Within PET-OMat-S (machine-learned potential), In2Pd3W (space group P4/mmm) is found to have a shear modulus (Hill average) of 42.89 GPa, a Young's modulus (Hill average) of 117.0 GPa, an elastic constant C11 of 207.1 GPa, an elastic constant C12 of 101.1 GPa, an elastic constant C13 of 123.9 GPa and an elastic constant C33 of 172.6 GPa.